First-principles data

| Crystal | Symmetry | Functional | Highest long-lived on-site d-electron moment in the paramagnetic (PM) phase [μB] | Largest instantaneous d-shell magnetic moment [μB] | Quasiparticle mass enhancement 1/Z |
|---|---|---|---|---|---|
| V3CrB8 | P6/mmm | PBEsol+DMFT | 0.748 | 2.037 | 1.565 |